First-principles data

alpha-elemental gallium, substitutional Mg atom, 1 out of 32
functional: WC
remark: doubtful: it includes the strain energy of another functional's geometry
energy of substitution: 0.09 eV

zinc-blende indium monophosphide, neutral P-on-In antisite defect, supercell of 32 atoms
functional: AM05
computed widest DOS gap near the Fermi level EF: 0.376 eV
computed HOMO-LUMO gap: 0.376 eV
measured: undoped InP (zincblende, F-43m): band gap 1.42 eV (0 K)

NiCoSi4 (space group R-3m, rhombohedral), Si-site Ge (4-fold site), 1 out of 16
functional: PET-OMat-S (machine-learned potential)
energy of substitution: 0.52 eV

rock-salt ScN (space group Fm-3m), neutral N vacancy, 32-atom cell, Sc-rich
functional: LDA
remark: doubtful: it includes the strain energy of another functional's geometry
E_form: -0.69 eV

ordered Hg0.5Cd0.5Se, thin (11-20)-oriented layer, ca. 9 Å thick, outermost selenium exchanged for tellurium
functional: PBEsol
ionization potential: 5.40 eV

Al2Cu2Pt (space group C2/m, monoclinic)
functional: EAM (force field)
V/N: 13.8 Å^3/atom

ordered Mg0.5Zn0.5Se(11-20) surface (space group P3m1, trigonal), 8.3 Å thin film
functional: r²SCAN
electron affinity χ: 3.32 eV

In2GaAl2As5 (space group Cm), (010) surface, 8.3 Å film
functional: PBEsol
electron affinity χ: 4.09 eV

ilmenite-type sodium metaniobate(10-11) surface, 13.4 Å thin film
functional: HSE06+D3(BJ)
computed energy gap: 5.34 eV
measured: bulk NaNbO3 (Pbcm): band gap 3.4 eV (approximate typical value)

In4BaSi3 (space group P4/mmm, tetragonal), Si-site As (8-fold site), 16.7% As doping
functional: PBEsol
electronic DOS in a window of about ±0.4 eV centered on the Fermi energy: 0.452 states/eV per atom

metallic rhodium (Rh) (space group Fm-3m, cubic), neutral interstitial B atom, supercell of 27 atoms
functional: PBEsol
electronic DOS in a window of about ±0.4 eV centered on the Fermi energy: 1.319 states/eV per atom

rock-salt lithium chloride(0 0 1) surface (space group Fm-3m, cubic), 15.4 Å thin film
functional: PBE
surface energy: 0.12 J/m2

B1 hafnium(III) nitride
functional: RPBE
electronic DOS in a window of about ±0.4 eV centered on the Fermi energy: 0.305 states/eV per atom

ordered Sn0.5Si0.5O2 (space group Pnc2, orthorhombic)
functional: r²SCAN
D_calc: 5.957 g/cm^3
mean nearest-neighbour distance: 1.774 Å
cell parameter a: 4.813 Å
b-axis lattice constant: 4.477 Å
lattice constant c: 5.454 Å
mean bond length at the Sn site for 6-fold coordination: 2.042 Å

MgB2TiO6 (space group R-3, rhombohedral), neutral Ti-on-Mg antisite defect, supercell of 40 atoms
functional: AM05
total spin moment per cell: 2 μB
largest atomic spin magnetic moment: 0.618 μB

zinc-blende indium monobismuthide(1 1 0) surface, 9.7 Å thin film
functional: PET-MAD-S 1.6 (machine-learned potential)
surface energy: 0.36 J/m2